Simulation summary

compound, symmetry, system, functional, remark, surface energy per unit area [J/m²]
CaIrCoSi₂, #119, "(100) slab, thickness t = 4.0 Å", DFT (PBEsol), -, 2.0
MgLa₂MnO₆, #148, "(11-20) slab, thickness t = 11.0 Å", r2SCAN meta-GGA, -, 1.3
Ba₂Pt₆SiAs, #166, "(11-20) slab, thickness t = 10.0 Å", HISS, doubtful: it includes the strain energy of another functional's geometry, 0.9
ordered TiW₀.₅Mo₀.₅C₂, #160, "(11-20) slab, thickness t = 7.6 Å", r2SCAN meta-GGA, -, 3.0